Computed values

According to r2SCAN+rVV10, In2NiSb3 (Cmc21, #36) has an E_form of -0.17 eV/atom.
At the r2SCAN level, IrAu2O3 (P2, #3) shows an E_form of -0.45 eV/atom.
At the r2SCAN+rVV10 level, MgZnBeS3 (Cc) shows an E_form of -1.25 eV/atom.
At the r2SCAN level, TiGaBa3N4 (Cmcm, #63) shows an E_form of -0.94 eV/atom.
At the r2SCAN+rVV10 level, Zn2OS (P21, #4) shows an E_form of -1.27 eV/atom.
According to r2SCAN, ordered Ba0.6Ca0.4O (P3, #143) has an E_form of -2.89 eV/atom.
According to r2SCAN, IrGaScFeO6 (P3m1, #156) has an E_form of -2.02 eV/atom.
According to r2SCAN, MoNb2Si2 (P4/mbm, #127) has an E_form of -0.59 eV/atom.